Task: estimate the ωB97M-V//r2SCAN+rVV10 result for ZrCl₄ adsorbed on β-Si₃N₄(0001) carrying 6.0 F atoms and 6.0 NH groups per square nanometre (coverage 0.67 per nm², intact) (remark: not checked against measurements).
Answer: adsorption energy (negative if bound) -0.73 eV

Q: What does harmonic transition-state theory on optB88-vdW//rev-vdW-DF2 give for cleavage of hydrogen from surface-bound Ta(C₂H₅)F₄, with Ta(C₂H₄)F₄ and H both staying adsorbed, on Al₃Ta(110) terminated by aluminum (remark: the same calculation in rev-vdW-DF2 missed its lab check on barriers; the barrier may be too low, as DFT didn't follow the whole path)?
A: The log10 k_fwd (s⁻¹) at 200 °C is 5.1, the log10 k_fwd (s⁻¹) at 300 °C is 6.4, the log10 k_fwd (s⁻¹) at 400 °C is 7.3 and the log₁₀(k_−1/s⁻¹), reverse step, per site with θ = 1 for each reacting adsorbate, T = 300 °C is 8.5.

Q: What does r²SCAN give for the 11 O atoms (those within 4 Å of the defect) at an O vacancy (charge 0; the missing O was bonded to 3 In and 1 Zn; nearest metals In at 2.0 Å, In at 2.4 Å, Zn at 2.6 Å, In at 2.8 Å and Zn at 3.4 Å) in amorphous InZnO_x (In/Zn = 1/1) (remark: not checked against measurements; a learned potential made the glass)?
A: The site-averaged initial-state O 1s CLBE shift relative to the same sites without the defect is -0.14 eV.

Q: What does LAK on r2SCAN geometries give for Si₃Ge (space group P-4m2) with 4.17% of the Si atoms replaced by Ga (1.5×10²¹ cm⁻³) (ordered alloy, periodic array of neutral dopants, site beside 2 Si and 2 Ge, at the undoped r2SCAN lattice, site symmetry mm2, no spin-orbit coupling) (remark: the same calculation in HSE06 missed its lab check; another form is close in energy, and other methods may prefer it)?
A: The calculated shift in bandgap energy from the undoped to the doped crystal (host-like band edges) is -0.108 eV.

Task: estimate the B2GP-PLYP-D3(BJ)//ωB97X-D3(BJ) result for the polar dissociation of an isolated CH₂Br₂ molecule to CH₂Br⁺ and Br⁻ by electron impact (remark: not checked against measurements).
Answer: thermochemical threshold at 0 K 8.02 eV

Task: estimate the HSE06 (partly with r2SCAN force constants) + T-matrix and Boltzmann transport result for aluminum at an interstitial site (Alᵢ) in bixbyite indium sesquioxide (charge +3, no free-carrier scattering, 1e20 defects/cm³) (remark: the same calculation in r2SCAN missed its lab check on dopants that give free carriers; the defect's scattering is probably a little low).
Answer: LTC at 300 K with the defect modelled as massless and altering only the interatomic force constants 8.50 W/mK

Q: What does r2SCAN on HSE06 geometries give for an iron dopant on a titanium site (FeTi) in rutile (titania) (charge 0, spin 2, about D2h symmetry, nucleus: Fe with 6 O at 1.87 to 2.06 Å, part of the defect and with the most spin) (remark: transition-metal guests' couplings missed their lab check; the orbital term is left out, and may be large)?
A: The isotropic ⁵⁷Fe hyperfine coupling constant A_iso is -11.7 MHz and the iron-57 axial hyperfine constant (A∥ − A_iso)/2 is 3.37 MHz.

Task: estimate the HSE06 on r2SCAN geometries result for a Ga atom (neighbours O at 1.82, 1.82, 1.84 and 1.91 Å; nearest metal Zn at 2.99 Å; 4.48 Å from the defect) at an O vacancy (charge +1; the missing O was bonded to 1 In and 3 Zn; nearest metals In at 1.8 Å, Zn at 2.2 Å, Zn at 2.4 Å, Zn at 2.5 Å and Ga at 3.5 Å) in a-InGaZnO₄ (cooling rate 270 K/ps) (remark: not checked against measurements; a learned potential made the glass; it may ionize in a larger cell; this method's Ga and In couplings were 30 to 70% too small in two measured radicals; the isotropic part lacks core polarization; this form is never the stable one in HSE06).
Answer: isotropic component of the ⁶⁹Ga hyperfine coupling tensor 119 MHz, principal value of A(⁶⁹Ga) with the smallest magnitude 115 MHz, ⁶⁹Ga hyperfine tensor eigenvalue of second-largest magnitude 115 MHz and principal ⁶⁹Ga hyperfine coupling constant of largest magnitude 127 MHz

Task: estimate the rev-vdW-DF2 result for SiH₃/Ru(101̄5) (1.35 nm² cell) (remark: at best metastable in rev-vdW-DF2).
Answer: adlayer formation energy per adsorbate at 0.7/nm², with gaseous SiH₄ and H₂ as reference states -2.43 eV, adlayer formation energy per adsorbate at 5.2/nm², with gaseous SiH₄ and H₂ as reference states -2.30 eV and adlayer formation energy per adsorbate at 5.9/nm², with gaseous SiH₄ and H₂ as reference states -2.27 eV

Task: estimate the PBEsol ΔSCF on r2SCAN+rVV10 geometries result for a Cl atom (bonded to Si of the surface; one of 2 alike) of reacted Cl2 (split into 2 × Cl (on Si)) on Si(100)-(2×1) with the dangling bond of every dimer atom saturated by one H (coverage 0.85 per nm²) (remark: other products may be lower).
Answer: Cl 2p3/2 core ionization energy (relative to the vacuum level of the surface with no adsorbate, calibrated using one experimental peak) 203.86 eV

Q: What does r²SCAN give for an In atom (with a share of the trapped electrons; neighbours O at 2.11, 2.16 and 2.19 Å; nearest metal In at 2.77 Å; 4.14 Å from the defect) at interstitial H (charge -1; as a hydroxyl; nearest metals In at 2.4 Å, In at 2.5 Å, In at 2.6 Å, Ga at 2.9 Å and In at 2.9 Å) in amorphous In-Ga oxide (In:Ga = 3:1) (remark: a learned potential made the glass; it may ionize in a larger cell; metals trap two of the electrons, and in HSE06 such forms are almost never as stable as charge +1)?
A: The excess s-electron population in the atomic sphere over that of the same atom in the absence of the defect is 0.27.

Q: What does PBE0-D3(BJ) give for the gas-phase reaction B(nPr)Cl2 → BHCl2 + propene (remark: not checked against measurements)?
A: The enthalpy of reaction at 298 K is 145.9 kJ/mol and the ΔS(298 K, 1 bar) for the reaction is 164 J/(mol K).

Task: estimate the PBEsol result for polar orthorhombic HfO₂ (space group 29) with cation-site Mg at 6.25% and compensating O vacancies on 3.12% of the O sublattice (stress-free, one quasi-random Hf30Mg2O62 cell, single domain, axis 1 the long one and 3 along the polarization as counted from fluorite) (remark: not checked against measurements).
Answer: stiffness coefficient C11 357 GPa, stiffness coefficient C22 374 GPa, stiffness coefficient C33 385 GPa, stiffness coefficient C23 128 GPa, stiffness coefficient C13 112 GPa and stiffness coefficient C12 142 GPa

Task: estimate the HSE06 on r2SCAN+rVV10 geometries result for zinc blende AlN with Sc on 41.7% of the cation sites (stress-free, one quasi-random Al28Sc20N48 cell) (remark: not checked against measurements).
Answer: E − Ewz 118.5 meV per formula unit

Q: What does r2SCAN+rVV10 give for Bi(NMe2)3 adsorbed on bare Cu(111) (coverage 0.67 per nm², intact) (remark: partly dissociated, with a bond stretched by over 18%; at best metastable, as a reacted form is lower in r2SCAN+rVV10)?
A: The adsorbate net charge from Bader analysis is -0.32 e and the ΔΦ_ads is -0.86 eV.

Task: estimate the ωB97M-V//ωB97X-D3(BJ) result for gaseous WI5 (name: tungsten pentaiodide) (remark: not checked against measurements; unsure, as CCSD(T) disagrees; probably a little low, as the bonds to iodine come out too short).
Answer: vertical detachment energy of the anion 3.81 eV

Q: What does ωB97X-D3(BJ) give for gaseous Ge(CH2SiMe3)Cl3⁺ (doublet, cation of: trichloro(trimethylsilylmethyl)germane)?
A: The central atom–ligand distance d(Ge–C) is 1.949 Å, the shortest Ge–Cl bond length (central atom to ligand) is 2.094 Å, the maximum centre-to-ligand Ge–Cl distance is 2.139 Å, the minimum bond angle θ(C–Ge–Cl) is 105 degrees, the max. bond angle C-Ge-Cl is 113 degrees and the Cl-Ge-Cl bond angle (min.) is 108 degrees.

Q: What does r2SCAN+rVV10 give for a 6-atom Ru cluster on monolayer h-BN (lowest flat-lying form)?
A: The shortest Ru-Ru internuclear distance in the cluster is 2.26 Å, the minimum distance to surface N atoms is 2.15 Å, the net Bader charge of the cluster is 0.46 e, the Hirshfeld net spin population N↑ − N↓ of the cluster is 0.1 μB and the cluster adhesion energy referenced to the unrelaxed gas-phase cluster in its supported shape (positive means bound) is 1.09 eV.

Task: estimate the r2SCAN+rVV10 result for one HF molecule on free-standing graphene with a six-atom hole (one ring) whose 6 rim atoms each carry one H (in its physisorption well).
Answer: min. r(F_mol···H_sheet) 2.53 Å, F-H bond length in the molecule 0.936 Å, largest atomic shift in the 2D host lattice 0.41 Å and total spin moment Ms 0.00 μB

Q: What does transition-state theory on HSE06-D3(BJ)//r2SCAN+rVV10 give for tricarbonyl(2,3-dimethylbutadiene)ruthenium adsorbed on a full inhibitor layer of butylphosphonic acid (bound by BuPO3H2 + OH* → PC4H10O3* + H2O; 3.4 per nm²) on a-SiO₂ (4.1 OH/nm²) (1.45 nm² cell) (remark: not checked against measurements; one patch of a glass that a learned potential made; the slab has a lower form; with estimated vibrations)?
A: The log10 of the molecular desorption rate constant in s⁻¹ at 150 °C is 12.0.

Q: What does PBE0-D3(BJ)//ωB97X-D3(BJ) give for the gas-phase reaction Al(CH3CH(CH3)O)(CH3)2 + Si(OH)(OSiH3)3 → Al(OSi(OSiH3)3)(CH3)2 + CH3CH(CH3)OH (second reactant: a molecular model of a lone silanol; surface modeled: silica) (remark: not checked against measurements; the pair has a much lower bound form, so the molecule may stay on the site instead; the new group bends back onto the metal, which a surface may not allow)?
A: The ΔH_rxn at 298 K is -36.7 kJ/mol.

Q: What does ωB97M-V without VV10//ωB97X-D3(BJ) give for gaseous IrMe3 (name: trimethyliridium) (remark: not checked against measurements)?
A: The mean static electronic polarisability is 12.7 Å³.

Task: estimate the HSE06-D3(BJ)//r2SCAN+rVV10 result for the ligand transfer O* + COF2 → O-COF* + F*, which hands F to a top Zn atom (originally bonded to 3 O) on wurtzite-type ZnO(101̄0), clean surface (1.34 nm² cell) (remark: not checked against measurements).
Answer: E_ads of the reactant prior to reaction (more negative = stronger binding) -1.41 eV and reaction energy with the separated reactants as the zero of energy -2.25 eV

Q: What does TASK give for B2 CuZn (remark: not checked against measurements)?
A: The product of bulk resistivity and electron mean free path, ρ₀λ, for constant mean free path is 7.15 ×10⁻¹⁶ Ω m².

Task: estimate the ωB97M-V/SMD//B3LYP-D4 with no outer waters result for [ZnBr(H₂O)₅]+ (solvent: water) (octahedral, singlet).
Answer: highest occupied MO energy -9.527 eV, LUMO energy (may be a diffuse state) 0.422 eV, solvation free energy (continuum model) -375.4 kJ/mol and dipole moment relative to the centre of mass 16.35 D

Task: estimate the HSE06 on r2SCAN geometries result for the metal atom (of those within 4 Å) whose 1s level changes most at interstitial H (charge +1) in amorphous In-Ga-Zn-O (In:Ga:Zn = 3:2:1) (remark: such values missed their lab check; a learned potential made the glass).
Answer: gallium-71 quadrupolar coupling magnitude C_Q averaged across 4 sites where the atom is gallium 20.0 MHz, smallest absolute ⁷¹Ga NQCC (C_Q) across 4 sites where that atom is Ga 14.6 MHz, highest gallium-71 quadrupolar coupling magnitude C_Q across 4 sites where the atom is gallium 30.1 MHz and 1σ spread of the ⁷¹Ga NQCC (C_Q, absolute value) across 4 Ga-occupied sites 7.0 MHz

Q: What does ωB97M-V//r2SCAN+rVV10 give for Si₃H₈ bound to hydroxylated α-Al₂O₃(0001), areal density of bridging OH 15.3/nm² (coverage 0.73 per nm², intact) (remark: not checked against measurements)?
A: The adsorption energy (negative if bound) is -0.54 eV.

Task: estimate the r2SCAN+rVV10 + harmonic transition-state theory on rescaled rev-vdW-DF2 geometries and vibrations result for outward hydrogen transport at the (100)-oriented palladium surface (1.6 H atoms/nm², from its most stable site 2.15 to 4.3 Å deep to that up to 2.15 Å deep, no tunneling).
Answer: lg(k/s⁻¹) at 200 °C 10.1, lg(k/s⁻¹) at 300 °C 10.4 and lg(k/s⁻¹) at 400 °C 10.7

Task: estimate the r2SCAN+rVV10 on rescaled rev-vdW-DF2 geometries result for outward diffusion of H at the ferromagnetic Ni(111) surface (2.1 H atoms/nm², from its most stable site 2.15 to 4.3 Å deep to that up to 2.15 Å deep).
Answer: overall classical barrier height (ZPE excluded) 0.52 eV

Task: estimate the r²SCAN result for tetragonal SnO₂ (P42/mnm) with 6.25% of the Sn atoms replaced by W (1.7×10²¹ cm⁻³) (periodic array of neutral dopants, at the undoped r2SCAN lattice, no spin-orbit coupling) (remark: not checked against measurements; dopant states pin the Fermi level, so the carrier count is an estimate).
Answer: spin magnetic moment per dopant atom 1.5 μB, local magnetic moment of W 1.13 μB and spin moment on the atoms adjacent to W -0.02 μB

Task: estimate the PBEsol result for Rh2Sb (space group Pnma) (r2SCAN structure, axes b < a < c).
Answer: Fermi velocity averaged over the Fermi surface 2.47 ×10⁵ m/s

Task: estimate the ωB97M-V//ωB97X-D3(BJ) result for dissociative electron attachment to gas-phase SbS₂ yielding S⁻ and SbS (remark: not checked against measurements).
Answer: thermochemical threshold at 0 K 0.21 eV